Simulation summary

DFT-r2SCAN run on glassy In2O3, O atom (bonded to 4 In; 3.48 Å from the defect) at interstitial H (charge -1; as a hydroxyl; nearest metals In at 2.3 Å, In at 2.6 Å, In at 2.7 Å, In at 2.8 Å and In at 3.0 Å) (remark: not checked against measurements; a learned potential made the glass; it may ionize in a larger cell; metals trap two of the electrons, and in HSE06 such forms are almost never as stable as charge +1; includes a lasting rearrangement of the glass; without the cell's charged background, about 0.2 eV higher per unit of positive charge; with the core hole its sign may differ) finished: O 1s binding energy shift in the initial-state approximation, relative to the O mean in the pristine film = 0.07 eV, initial-state chemical shift of the O 1s XPS binding energy from the same atom's defect-free value = -0.25 eV
optB88-vdW//rev-vdW-DF2 run on the reaction SiCl(CH3)3* → Si(CH3)3* + Cl* on W(110) (remark: not checked against measurements) finished: reaction energy relative to isolated adsorbed species, without coadsorbate interactions = -1.29 eV
r²SCAN-D4//PBE0-D3(BJ) run on the gas-phase reaction Si(nPr)4 → Si(nPr)3 + nPr finished: DH_298 (bond dissociation enthalpy) = 335.9 kJ/mol
ωB97M-V//ωB97X-D3(BJ) run on gas-phase dissociation GeF4(NHMe2)⁻ (in loosely held pieces) → GeF3(NHMe2) + F⁻ (remark: not checked against measurements) finished: energy change on dissociation at 0 K = 2.81 eV